First-principles data

crystal; symmetry; case; functional; ionisation energy [eV]
Mg4Te3Se; I-42m; (102) surface; r2SCAN+rVV10; 6.08
NaLiS; P4/nmm; (001) surface; r2SCAN+rVV10; 3.84